Calculated properties

monoclinic ZrMoPt4Si6 (space group Pm) / DFT-PBEsol / lattice constant a: 5.503 Å / lattice constant b: 3.550 Å / lattice constant c: 9.353 Å
rhombohedral In4NPAs2 (space group R3m) / DFT-r2SCAN / lattice constant a: 4.090 Å / lattice constant c: 40.39 Å
greenockite (CdS) / DFT-PBEsol / lattice constant a: 4.130 Å / lattice constant c: 6.721 Å / density: 4.833 g/cm³ / mean distance to the nearest neighbour: 2.525 Å / mean distance from Cd to its 4 nearest neighbours: 2.526 Å; vs experimental value: a = 4.13, c = 6.69 Å (wurtzite), density 4.87 g/cm³
orthorhombic TiTaSi4 (space group Amm2) / DFT-PBEsol / lattice constant a: 3.576 Å / lattice constant b: 3.529 Å / lattice constant c: 13.56 Å
monoclinic HfSnSe4 (space group P2/m) / r2SCAN+D3(BJ) / lattice constant a: 6.195 Å / lattice constant b: 3.776 Å / lattice constant c: 6.644 Å / density: 6.552 g/cm³ / mean distance to the nearest neighbour: 2.675 Å / β of the conventional cell: 91.52 °
rhombohedral MgZnSn2O6 (space group R3), Bi_Zn, substituted fraction x = 1/4 / DFT-PBEsol / lattice constant a: 5.373 Å / lattice constant c: 14.22 Å / mean distance from the doped site to its 3 nearest neighbours: 2.277 Å / change in volume per atom: 4.134 %
NiAs-type AuSn, Zn_Sn, substituted fraction x = 1/16 / DFT-PBE / lattice constant a: 4.376 Å / lattice constant c: 5.655 Å / mean distance from the doped site to its 6 nearest neighbours: 2.794 Å / change in volume per atom: -1.349 %
NiAl3 (space group P-6m2), Cu substituting for Ni, 25% Cu / DFT-PBEsol / lattice constant a: 2.803 Å / lattice constant c: 8.429 Å / mean distance from the doped site to its 6 nearest neighbours: 2.498 Å / change in volume per atom: 0.974 %